crystal	case	theory	remark	core-level Pd 3d5/2 binding energy (from the Fermi level, calibrated to one measured line) [eV]	core-level Pd 3d5/2 binding-energy shift (relative to the substrate's own line) [eV]
adsorbate-free Pd (111) facet	surface Pd atom (bonded to 9 Pd, and to C of the adsorbate; 0.2 Å above the adsorbate-free surface's top heavy atom; one of 2 alike) beside reacted AlEt3 (split into C2H5Al (on Pd) and 2 × C2H5 (on Pd)), at a coverage of 0.95/nm²	PBEsol ΔSCF on r2SCAN+rVV10 geometries	its lab check passed, but had no case like this; other products may be lower	335.78	0.69